When Pt(111) on a MgCO<sub>3</sub>(10−14) (calcite type) substrate is calculated with r2SCAN+rVV10 with HSE06 band edges, the n-type barrier height is 3.73 eV.
When the NiAl(110)/1L-arsenene contact is calculated with r2SCAN+rVV10 with HSE06 band edges (remark: the sheet didn't stay whole; this method failed a lab check: a barrier's change between two contacts, against spectra), the n-type barrier height is 0.682 eV and the p-type barrier height is 1.423 eV.
We ran r2SCAN with HSE06 band edges on diamond(111) contacted by Ti<sub>2</sub>AlN (remark: this method failed its lab check) and found that its n-type barrier height is 4.19 eV and its p-type barrier height is 1.10 eV.
We ran r2SCAN with HSE06 band edges on O-terminated diamond(001) contacted by Ta<sub>3</sub>B<sub>4</sub> (remark: this method failed its lab check) and found that its n-type barrier height is 3.54 eV and its p-type barrier height is 1.75 eV.
We ran r2SCAN with HSE06 band edges on Ga<sub>2</sub>AsSb(110) contacted by NiSi<sub>2</sub> (remark: this method failed a lab check: a barrier's change between two contacts on one III–V crystal; this method failed a lab check: a barrier's change between two nitrides or other such compounds on Si or Ge) and found that its n-type barrier height is 0.08 eV and its p-type barrier height is 0.34 eV.
When the a-ZrO<sub>1.71</sub>N<sub>0.19</sub>/SiGe<sub>3</sub> interface is calculated with r2SCAN with hybrid band edges (remark: a learned potential made the glass; this method failed its lab check), the band offset CBM(Zr<sub>1</sub>O<sub>1.71</sub>N<sub>0.19</sub>) − CBM(SiGe<sub>3</sub>) is 1.486 eV and the band offset VBM(SiGe<sub>3</sub>) − VBM(Zr<sub>1</sub>O<sub>1.71</sub>N<sub>0.19</sub>) is 2.434 eV.
When the orthorhombic ScGe<sub>2</sub>(010)/orthorhombic MoO<sub>3</sub>(100) contact is calculated with r2SCAN+rVV10 with HSE06 band edges (remark: this method failed a lab check: a barrier's change between two metals on one substrate), the n-type barrier height is 0.29 eV and the p-type barrier height is 2.91 eV.
We ran r2SCAN+rVV10 with HSE06 band edges on the cubic TiN(100)/cubic Ca<sub>3</sub>SnO(100) contact (remark: this method failed a lab check: a barrier's change between two metals on one substrate) and found that its n-type barrier height is 0.62 eV and its p-type barrier height is -0.38 eV.
We ran r2SCAN+rVV10 with HSE06 band edges on Cmcm ScSi(001) on Ia-3 Gd2O3(110) (remark: this method failed a lab check: a barrier's change between two metals on one substrate; 4f levels left out) and found that its n-type barrier height is 1.08 eV and its p-type barrier height is 4.31 eV.
When HfNi2Si2 on InAlAs2(001) is calculated with r2SCAN with HSE06 band edges (remark: this method failed its lab check), the n-type barrier height is 0.63 eV and the p-type barrier height is 0.73 eV.
When amorphous Ta0.8Ti0.2O2.06N0.23 on 4H-SiC is calculated with r2SCAN with hybrid band edges (remark: a learned potential made the glass; this method failed a lab check: barrier for electrons), the band offset CBM(Ta<sub>0.8</sub>Ti<sub>0.2</sub>O<sub>2.06</sub>N<sub>0.23</sub>) − CBM(4H-SiC) is 0.004 eV.
When the bcc W(111)/orthorhombic Sn<sub>2</sub>S<sub>3</sub>(001) contact is calculated with r2SCAN+rVV10 with HSE06 band edges (remark: this method failed a lab check: a barrier's change between two metals on one substrate), the n-type barrier height is 0.75 eV and the p-type barrier height is 0.47 eV.
When 4H-SiC(0001) contacted by CaGe<sub>2</sub> is calculated with r2SCAN with HSE06 band edges (remark: this method failed its lab check), the n-type barrier height is 1.00 eV and the p-type barrier height is 2.14 eV.
When Fm-3m NbN(100) on Cmcm InI(010) is calculated with r2SCAN+rVV10 with HSE06 band edges (remark: this method failed a lab check: a barrier's change between two metals on one substrate), the n-type barrier height is -0.12 eV and the p-type barrier height is 1.54 eV.
When the Pd(100)/1L-MoSe<sub>2</sub> contact is calculated with r2SCAN+rVV10 with HSE06 band edges (remark: this method failed a lab check: a barrier's change between two contacts, against spectra), the n-type barrier height is 1.00 eV and the p-type barrier height is 0.805 eV.
When the tetragonal MoO<sub>2</sub>(100)/orthorhombic InSbS<sub>3</sub>(001) contact is calculated with r2SCAN+rVV10 with HSE06 band edges (remark: this method failed a lab check: a barrier's change between two metals on one substrate), the n-type barrier height is 1.38 eV and the p-type barrier height is 0.77 eV.
When the C49 ZrSi<sub>2</sub>(010)/tetragonal WO<sub>3</sub>(001) contact is calculated with r2SCAN+rVV10 with HSE06 band edges (remark: this method failed a lab check: a barrier's change between two metals on one substrate), the n-type barrier height is -0.96 eV and the p-type barrier height is 2.62 eV.
We ran r2SCAN+rVV10 with HSE06 band edges on the TiN(100)/1L-ZrNCl contact (remark: this method failed a lab check: a barrier's change between two contacts, against spectra) and found that its n-type barrier height is -0.014 eV and its p-type barrier height is 2.895 eV.
When the cubic Nb<sub>3</sub>Pt(110)/cubic Y<sub>2</sub>O<sub>3</sub>(110) contact is calculated with r2SCAN+rVV10 with HSE06 band edges (remark: this method failed a lab check: a barrier's change between two metals on one substrate), the n-type barrier height is 0.95 eV and the p-type barrier height is 4.72 eV.
When the monoclinic TaAs<sub>2</sub>(20-1)/SiO<sub>2</sub>(001) [I-42d] contact is calculated with r2SCAN+rVV10 with HSE06 band edges (remark: this method failed a lab check: a barrier's change between two metals on one substrate), the n-type barrier height is 3.25 eV and the p-type barrier height is 4.57 eV.
When Al(001)/GaAs(001) interface with As termination and O on the As site (impurity sheet density 1.56×10¹⁴ cm⁻²) is calculated with HSE06 (remark: a nearly equal site gives another shift; an idealized interface; the same calculation in r2SCAN failed its lab check on Si and Ge), the electron Schottky barrier height is 0.40 eV and the Schottky barrier height for holes is 0.95 eV.
We ran r2SCAN+rVV10 with HSE06 band edges on Be(0001) on MgF2(100) (rutile structure) and found that its n-type barrier height is 3.48 eV.
We ran r2SCAN+rVV10 with HSE06 band edges on Cu(111) on a Si<sub>2</sub>N<sub>2</sub>O(110) (sinoite type) substrate and found that its n-type barrier height is 4.17 eV.
When the orthorhombic Pd<sub>7</sub>Se<sub>4</sub>(100)/tetragonal SnO(001) contact is calculated with r2SCAN+rVV10 with HSE06 band edges (remark: this method failed a lab check: a barrier's change between two metals on one substrate), the n-type barrier height is -0.08 eV and the p-type barrier height is 0.32 eV.
When CdSe(000-1) contacted by Zr<sub>3</sub>Cu<sub>4</sub>Si<sub>2</sub> is calculated with r2SCAN with HSE06 band edges (remark: this method failed its lab check), the n-type barrier height is 0.06 eV and the p-type barrier height is 1.36 eV.
When the rock-salt NdS(100)/tetragonal HgCdTe<sub>2</sub>(001) [zincblende (100)] contact is calculated with r2SCAN+rVV10 with HSE06 band edges (remark: this method failed a lab check: a barrier's change between two metals on one substrate; 4f levels left out), the n-type barrier height is -0.43 eV and the p-type barrier height is 0.86 eV.
We ran r2SCAN with HSE06 band edges on InP(110) contacted by ZrZn<sub>2</sub> (remark: this method failed its lab check) and found that its n-type barrier height is 0.17 eV and its p-type barrier height is 1.17 eV.
We ran HSE06 on interstitial chlorine at the C54 TiSi<sub>2</sub>(311)/Si(111) interface (impurity sheet density 1.3×10¹⁴ cm⁻²) (remark: another sort of site lies lower; an idealized interface; the same calculation in r2SCAN failed its lab check) and found that its electron Schottky barrier height is 0.41 eV and its Schottky barrier height for holes is 0.74 eV.
We ran r2SCAN+rVV10 with HSE06 band edges on the tetragonal Hf<sub>3</sub>Ge(100)/cubic SrTiO<sub>3</sub>(100) contact (remark: this method failed a lab check: a barrier's change between two metals on one substrate) and found that its n-type barrier height is 0.15 eV and its p-type barrier height is 3.18 eV.
We ran r2SCAN+rVV10 with HSE06 band edges on Ni(111) on Ga2O3(0001) (corundum structure) and found that its n-type barrier height is 2.01 eV. Experiment gives Ni on Ga2O3 a Schottky barrier for electrons of 1.13 eV (film, XPS).
We ran r2SCAN+rVV10 with HSE06 band edges on Ga(010) on an AlF<sub>3</sub>(11−20) (rhombohedral trifluoride type) substrate and found that its n-type barrier height is 2.49 eV.
We ran r2SCAN with HSE06 band edges on Lu on 3C-SiC(001) (remark: this method failed its lab check) and found that its n-type barrier height is 0.38 eV and its p-type barrier height is 1.85 eV.